formula	space group	system	functional	remark	result
pyrite-type lead(IV) oxide	-	point defect Cl(O), 1 in 16	hybrid DFT (HSE06)	-	calculated electronic gap between occupied and empty levels 0.000 eV
CrLi2Cl4	C2/c	-	hybrid DFT (HSE06)	not the ground state	calculated electronic gap between occupied and empty levels 3.224 eV; largest single-site spin moment (m_max) 3.616 Bohr magnetons
Mo2WS5Te	P3m1	-	rev-vdW-DF2	-	calculated electronic gap between occupied and empty levels 0.000 eV
AsNbO4	Pc	point defect V(O)^0 (site 1 of 4), 24-atom cell	DFT (LDA)	-	calculated electronic gap between occupied and empty levels 0.968 eV
InCuSi2O6	R3	-	hybrid DFT (HSE06)	-	calculated electronic gap between occupied and empty levels 2.112 eV
YInSe3	P3m1	neutral In vacancy, 35-atom cell	rVV10	-	calculated electronic gap between occupied and empty levels 0.000 eV
Al4InAsSb4	R3m	point defect V(Sb)^0 (site 2 of 4), 70-atom cell	DFT (r2SCAN)	-	calculated electronic gap between occupied and empty levels 0.000 eV
Al2Ga2AsSb3	Cm	-	HSEsol	-	calculated electronic gap between occupied and empty levels 0.131 eV
RuAl2	I4/mmm	As substituting for Ru, 1 in 9	AM05	-	calculated electronic gap between occupied and empty levels 0.000 eV
Hg7STe6	I-4m2	vanadium-for-Hg substitution (site 4 of 4), 1 in 14	r2SCANh	doubtful: the moment doesn't fit the electron count, so bands are partly filled on this k-mesh	calculated electronic gap between occupied and empty levels 0.000 eV; net spin magnetic moment per cell 2.5 Bohr magnetons; largest single-site spin moment (m_max) 2.484 Bohr magnetons
iron(III) oxybromide	P2/c	point defect V(O)^0, 24-atom cell	HSE12	-	calculated electronic gap between occupied and empty levels 1.780 eV; net spin magnetic moment per cell 0.000 Bohr magnetons; largest single-site spin moment (m_max) 4.110 Bohr magnetons
2H-CrS2	P63/mmc	Bi substituting for Cr, 1 in 8	rVV10	-	calculated electronic gap between occupied and empty levels 0.000 eV
BaAgAsTe3	P21/m	-	DFT (PBEsol)	-	calculated electronic gap between occupied and empty levels 0.162 eV
HgZnSTe	P-4m2	Al substituting for Hg, 25% Al	WC	-	calculated electronic gap between occupied and empty levels 0.000 eV
InCu4Gd	F-43m	point defect Cu(In)^0, 24-atom cell	HSE12s	-	calculated electronic gap between occupied and empty levels 0.000 eV
Nb2ZrMgO8	P2	point defect V(Nb)^0 (site 2 of 2), 48-atom cell	DFT (r2SCAN)	-	calculated electronic gap between occupied and empty levels 0.742 eV